Calculations on Fe3Zn3C (Pbcm) with GGA-PBEsol yield a shear modulus G of 76 GPa and an elastic modulus of 198 GPa.
Calculations on Ba4Mn2TaSbO11F (Cmc21) with a test of r²SCAN's magnetic order (no splitting calculated) (remark: not an altermagnet) yield a HSE06 mean altermagnetic band splitting of 0.000 eV.